DFT results

We ran DFT-r2SCAN on Ba₂HgTeO₆ (C2/m, no. 12) and found that its electron mass (at 19° from the normal to the bc plane) is 0.45 m_e, its electron mass (along b) is 0.57 m_e and its electron mass (at 19° from c) is 0.66 m_e. We ran DFT-r2SCAN on Li₂BiSbSe₄ (P2/m, no. 10) and found that its electron mass (along b) is 0.16 m_e, its electron mass (along c) is 0.17 m_e and its electron mass (normal to the bc plane) is 0.89 m_e. We ran r2SCAN+rVV10 on HfTe₅ (hafnium pentatelluride) (Cm, no. 8) and found that its electron mass (along b) is 0.10 m_e, its electron mass (along a) is 0.13 m_e and its electron mass (normal to the ab plane) is 1.1 m_e. We ran DFT-r2SCAN on Y₇O₆F₉ (C2, no. 5) and found that its electron mass (along c) is 1.7 m_e, its electron mass (along b) is 1.9 m_e and its electron mass (along a) is 8.5 m_e.